Simulation summary

An F atom (bonded to Hf, and to Ru of the surface; one of 3 alike) of intact adsorbed HfF4 on clean (0001) surface of ruthenium (areal coverage of 0.99 per square nanometer) was studied in PBEsol ΔSCF on r2SCAN+rVV10 geometries (remark: its lab check passed, but had no case like this), where its core-level F 1s binding energy (from the Fermi level, calibrated to one measured line) equals 684.06 eV. Within HSE06 ΔSCF on r2SCAN+rVV10 geometries, a surface F atom (bonded to Si, and to Al of the adsorbate; 0.4 Å below the adsorbate-free surface's top heavy atom) beside intact adsorbed AlCl3 on α-cristobalite SiO2(101) surface with 4.9 F atoms per nm² (areal coverage of 0.61 per square nanometer) (remark: its lab check passed, but had no case like this) is found to have a core-level F 1s binding energy (from the vacuum level of the adsorbate-free surface, calibrated to one measured line) of 694.69 eV. An F atom (bonded to Hf, and to Hf of the surface; one of 2 alike) of intact adsorbed HfF4 on HfO2(-111) (monoclinic, hydroxylated, 2.3 terminal OH nm⁻² + 2.3 bridging OH nm⁻²) (areal coverage of 0.76 per square nanometer) was studied in r2SCAN ΔSCF on r2SCAN+rVV10 geometries (remark: its lab check passed, but had no case like this), where its core-level F 1s binding energy (from the vacuum level of the adsorbate-free surface, calibrated to one measured line) equals 690.55 eV. Within r2SCAN ΔSCF on r2SCAN+rVV10 geometries, an F atom (in FS; bonded to S) of reacted SF4 (split into FS (on Si) and 3 × F (on Si)) on clean Si(100)-p(2×2) with buckled dimers (areal coverage of 0.85 per square nanometer) (remark: its lab check passed, but had no case like this; other products may be lower; less sure, as electrons probably drifted into a level that the hole pulls down) is found to have a core-level F 1s binding energy (from the vacuum level of the adsorbate-free surface, calibrated to one measured line) of 689.96 eV. An F atom (bonded to Al of the surface) of reacted F2 (split into 2 × F (on Al)) on amorphous Al2O3 bearing 7.2 OH groups per square nanometer (areal coverage of 0.90 per square nanometer) was studied in r2SCAN ΔSCF on r2SCAN+rVV10 geometries (remark: its lab check passed, but had no case like this; one small patch, and a learned potential made the glass; the surface is metastable, as it has a lower form; other products may be lower), where its core-level F 1s binding energy (from the vacuum level of the adsorbate-free surface, calibrated to one measured line) equals 690.39 eV. Within PBEsol ΔSCF on r2SCAN+rVV10 geometries, an F atom (bonded to Al and Ru of the surface; one of 2 alike) of reacted F2 (split into 2 × F (on Al and Ru)) on clean RuAl(110) (areal coverage of 1.00 per square nanometer) (remark: its lab check passed, but had no case like this; other products may be lower) is found to have a core-level F 1s binding energy (from the Fermi level, calibrated to one measured line) of 684.28 eV. Within RPBE ΔSCF on r2SCAN+rVV10 geometries, an F atom (bonded to W; F-W 1.83 Å; one of 2 alike) of intact adsorbed WF6 on bare Pnma-NiSi(010) (shortest cell edge along b) (areal coverage of 0.89 per square nanometer) (remark: its lab check passed, but had no case like this; the thin slab distorts; the surface is metastable, as it has a lower form; partly dissociated, with a bond stretched by over 18%; at best metastable, as a reacted form is lower) is found to have a core-level F 1s binding energy (from the Fermi level, calibrated to one measured line) of 685.10 eV. An F atom (bonded to Mo, and to Zn of the surface) of intact adsorbed MoF6 on bare a-InGaZnO4 surface (areal coverage of 0.86 per square nanometer) was studied in PBEsol ΔSCF on r2SCAN+rVV10 geometries (remark: its lab check passed, but had no case like this; one small patch, and a learned potential made the glass; partly dissociated, with a bond stretched by over 18%; a bond of the surface opens), where its core-level F 1s binding energy (from the vacuum level of the adsorbate-free surface, calibrated to one measured line) equals 690.78 eV. Within r2SCAN ΔSCF on r2SCAN+rVV10 geometries, an F atom (in C4F5; bonded to C; F-C 1.31 Å; one of 2 alike) of reacted hexafluorobutadiene (split into C4F5 (on N) and F (on Si)) on amorphous Si3N4 with 4.3 NH2 and 4.3 NH per nm² (coverage 0.86 per nm²) (remark: its lab check passed, but had no case like this; one small patch, and a learned potential made the glass; the surface is metastable, as it has a lower form; other products may be lower) is found to have a core-level F 1s binding energy (from the vacuum level of the adsorbate-free surface, calibrated to one measured line) of 692.52 eV. An F atom (bonded to Ir of the surface; one of 2 alike) of reacted F2 (split into 2 × F (on Ir)) on clean (111) surface of iridium (areal coverage of 0.98 per square nanometer) was studied in RPBE ΔSCF on r2SCAN+rVV10 geometries (remark: its lab check passed, but had no case like this; other products may be lower), where its core-level F 1s binding energy (from the Fermi level, calibrated to one measured line) equals 681.87 eV. Within PBEsol ΔSCF on r2SCAN+rVV10 geometries, an F atom (bonded to 3 Mo of the surface) of the adsorbed product of the step WF5* → WF4* + F* (earlier: WF6 dissociates at its bond to F) on clean (110) surface of molybdenum (areal coverage of 0.89 per square nanometer) (remark: its lab check passed, but had no case like this; the product may have lower forms) is found to have a core-level F 1s binding energy (from the Fermi level, calibrated to one measured line) of 684.73 eV.